Calculated properties

Crystal & System & Method & Remark & Result \\
\hline
Ruddlesden-Popper phase Ca4Ti3O10 & stress-free, space group P21/c & r2SCAN+rVV10 & not checked against measurements; the Ruddlesden-Popper cell can't hold tilts that may lower it & ECN of Ti 6; maximum displacement d_max of Ti from its ideal site 0.10 Å; maximum displacement d_max of O from its ideal site 0.43 Å \\
(110)-oriented rutile TiO2 with a bare surface & reaction Ti(CF3COO)* + CF3COOH(g) → Ti(CF3COO)2* + H* (on O) at a top Ti atom (originally bonded to 5 O), 1.15 nm² cell & ωB97M-V//r2SCAN+rVV10 & not checked against measurements; a state may be metastable; sensitive to the slab's thickness & ligand-uptake reaction energy -1.01 eV \\
aqueous [CaCl(H2O)6]⁺ & pentagonal bipyramidal, singlet & B3LYP-D4/C-PCM with no outer waters & - & O–H bond length of the H with the most positive partial charge 0.970 Å; zero point energy EZP 374.4 kJ mol⁻¹; CN of Ca 7 \\
surface reaction CH3C(C)CH_ads → CH3CC_ads + CH_ads over Ru(10-11) & - & optB88-vdW//rev-vdW-DF2 & not checked against measurements & ΔEr (each adsorbed species calculated separately) -0.68 eV \\
polar orthorhombic (Pca21) HfO2 with Sc on 6.25% of the cation sites and compensating vacancies on 1.56% of the O sites & (001) film at +3% biaxial strain, one quasi-random Hf30Sc2O63 cell, single domain, axis 1 the long one and 3 along the polarization as counted from fluorite & LDA & not checked against measurements & piezoelectric tensor component e33 -2.21 C m⁻²; piezoelectric tensor component e31 -2.87 C m⁻²; piezoelectric tensor component e32 -1.78 C m⁻²; piezoelectric tensor component e15 -0.59 C m⁻²; piezoelectric tensor component e24 0.40 C m⁻² \\
clean Si(001)-2×1 & band of the wag of BH2 bonded to Ge (one mode per cell) at the reacting site after the step BH3(g) → BH2* + H* (at neighbouring atoms of two dimers in one row (bare Si and bare Ge)), 2.4 nm² cell & r2SCAN+rVV10 & not checked against measurements; this method's intensities are noisy on Si and Ge, and weak ones by twofold or more; the product may have lower forms & IIR per cell (E ⊥ surface) 5.2 km/mol \\
alpha-gallium mononitride & chromium substituting for gallium, charge +1, spin 1, about C3v symmetry, nucleus: Cr with 4 N at 1.87 to 1.88 Å, part of the defect and with the most spin & PBEsol on HSE06 geometries & - & Voronoi spin population of the atom 1.851 electrons \\
otherwise Cl-covered Si(001)-2×1 & reaction CH3* + H* → CH4(g) (recombinative desorption) at the two atoms of one dimer (Si-CH3 and Ge-H), 2.36 nm² cell & HSE06-D3(BJ)//r2SCAN+rVV10 & its k-points omit Γ, so the gap may be too wide; the surface rearranged as it relaxed & calculated band gap of the thin slab before the reaction step (surface states included) 2.29 eV; vacuum-aligned highest occupied eigenvalue of the initial slab -6.54 eV; vacuum-referenced LUMO level of the slab prior to the reaction -4.25 eV \\